{"compound": "Ga3P2As", "space_group": "Pmn2_1", "system": "neutral phosphorus self-interstitial, 24-atom cell, μ_i = μ_i(pure element)", "method": "SevenNet-l3i5 (machine-learned potential)", "E_form [eV]": 2.49}
{"compound": "Sr2In3Bi2 intermetallic", "space_group": "C2/m", "system": "(110) surface plane, 9.5 Å slab", "method": "HSE", "work function [eV]": 3.24}
{"compound": "vanadium ruthenium telluride (VRuTe3)", "space_group": "R-3", "method": "GGA-PBEsol", "remark": "doubtful: the cell and its end members may not have kept one structure", "enthalpy of mixing ΔH_mix from the R-3 end members Ru2Te3 and V2Te3 [meV atom⁻¹]": -18.54}
{"compound": "In2Ga3P2As3", "space_group": "Cm", "system": "germanium incorporated on the indium sublattice (next to 3 As and 1 P), substituted fraction x = 1/6", "method": "r²SCAN", "calculated largest spacing between adjacent energy levels near the Fermi level [eV]": 0.657, "calculated HOMO-LUMO gap [eV]": 0.000}